Simulation summary

at 0 K, r²SCAN gives chalcopyrite ZnSiP2 (I-42d) a max. clamped EO coefficient rij of 2.56 pm/V, a clamped Pockels figure of merit n³r maximised over direction of 74.9 pm/V and a highest ratio of constant-strain n³r to relative permittivity along the field of 6.67 pm/V.
at 0 K, r²SCAN+rVV10 gives PbLaO2Cl (I4mm) a max. clamped EO coefficient rij of 3.79 pm/V, a max. n³r^S of 33.7 pm/V and a clamped (n³r/ε)_max with ε along the field of 3.69 pm/V.
at 0 K, the Pockels tensor predicts that LaH2Se2Cl (P21/m, no. 11) has a max. clamped EO coefficient rij of 0.00 pm/V, a highest ratio of constant-strain n³r to relative permittivity along the field of 0.00 pm/V and a clamped Pockels figure of merit n³r maximised over direction of 0.0 pm/V.
at 0 K, the Pockels tensor gives AlRb2H5 (P4/mmm, no. 123) a max. clamped EO coefficient rij of 0.00 pm/V, a clamped (n³r/ε)_max with ε along the field of 0.00 pm/V and a max. n³r^S of 0.00 pm/V.